{"formula": "Ba2Tl3Sn", "sg": "#156", "xc": "r2SCAN", "total magnetic moment per atom [Bohr magnetons per atom]": 0.00}
{"formula": "CuCd2GaS4", "sg": "I-42m", "xc": "HSE06", "V/N [Å³ per atom]": 22.1}
{"formula": "Ta", "sg": "R-3m", "experiment": "Ta (Im-3m): shear modulus = 69 GPa (0 K); Ta (bcc, Im-3m): Young's modulus = 185 GPa (293 K)", "xc": "r2SCAN", "modulus of elasticity in shear [GPa]": 40, "Young's modulus [GPa]": 113}
{"formula": "2H-WTe2", "experiment": "WTe2 (orthorhombic, Pmn21): density = 9.43 g/cm³ (298 K)", "xc": "vdW-DF-cx", "calculated density [g/cm3]": 9.81, "energy relative to competing phases [meV/atom]": 22}
{"formula": "Ti2PbC", "sg": "P63/mmc", "experiment": "density = 8.55 g/cm³ (theoretical density from lattice parameters)", "xc": "r2SCAN", "calculated density [g/cm3]": 8.39, "energy relative to competing phases [meV/atom]": -33, "atomisation energy per atom [eV per atom]": 5.63, "electronic density of states at the Fermi level N(E_F) [per eV per atom]": 0.51}
{"formula": "Ag2CdSiS4", "sg": "#7", "xc": "r2SCAN", "optical dielectric constant calculated with r2SCAN": 5.77}
{"formula": "Nb2O3(201) surface", "sg": "#15", "xc": "r2SCAN", "workfunction [eV]": 4.49}
{"formula": "AcHf2N3", "sg": "Immm", "xc": "r2SCAN", "CIELAB a* − b*": -12.7}
{"formula": "Sb2Se2S", "sg": "#166", "xc": "r2SCAN+D4", "E_f [eV per atom]": -0.27}
{"formula": "Mg4GeSi", "sg": "#166", "xc": "r2SCAN, at 300 K with vibrations", "r2SCAN volume at 300 K including vibrational effects [Å³ per atom]": 21.69}
{"formula": "BaSb2O(BO3)2", "sg": "#62", "xc": "r2SCAN", "high-frequency dielectric constant": 3.42, "lowest optical phonon frequency ω_opt(Γ) [cm⁻¹]": 24, "wavenumber of the highest vibrational mode at the Brillouin zone center with TO–LO splitting [cm⁻¹]": 1472}
{"formula": "Fe2CoB2", "sg": "#127", "case": "j: 1.05, double counting: fixed, bands: r2scan, kelvin: 600", "xc": "r2SCAN+DMFT at 600 K with J = 1.05 eV and a fixed double counting", "resistivity change with the assumed scattering rate scaled by 0.1 [%]": 10, "electronic thermal conductivity κ_e in the paramagnetic state at 600 K from DMFT [W m-1 K-1]": 12.9}